First-principles data

Ca$_2$GePd$_3$ in R$\bar{3}$m by derived from our DFT code (r2SCAN) and from the RPA on formation and cohesion (on r2SCAN's orbitals) -> unsigned error in the DFT E$_{form}$ relative to RPA 0.04 eV atom⁻¹
In$_2$Zr in I4$_1$/amd by derived from our DFT code (r2SCAN) and from the RPA on formation and cohesion (on r2SCAN's orbitals) -> unsigned error in the DFT E$_{form}$ relative to RPA 0.03 eV atom⁻¹
barium aluminum sulfide in I422 by derived from our DFT code (r2SCAN) and from the RPA on formation and cohesion (on r2SCAN's orbitals) -> unsigned error in the DFT E$_{form}$ relative to RPA 0.05 eV atom⁻¹
tungsten monophosphide in I4$_1$md by derived from our DFT code (r2SCAN) and from the RPA on formation and cohesion (on r2SCAN's orbitals) -> unsigned error in the DFT E$_{form}$ relative to RPA 0.01 eV atom⁻¹
magnesium thioaluminate in Fd$\bar{3}$m by derived from our DFT code (r2SCAN) and from the RPA on formation and cohesion (on r2SCAN's orbitals) -> unsigned error in the DFT E$_{form}$ relative to RPA 0.11 eV atom⁻¹
CN$_4$Zr$_2$ in Immm by derived from our DFT code (r2SCAN) and from the RPA on formation and cohesion (on r2SCAN's orbitals) -> unsigned error in the DFT E$_{form}$ relative to RPA 0.19 eV atom⁻¹
AlCu$_3$Te$_4$ in I$\bar{4}$2m by derived from VASP (BEEF-vdW) and from the RPA on formation and cohesion (on r2SCAN's orbitals) -> unsigned error in the DFT E$_{form}$ relative to RPA 0.05 eV atom⁻¹
IrMgY in Pnma by derived from VASP (r2SCAN) and from the RPA on formation and cohesion (on r2SCAN's orbitals) -> unsigned error in the DFT E$_{form}$ relative to RPA 0.03 eV atom⁻¹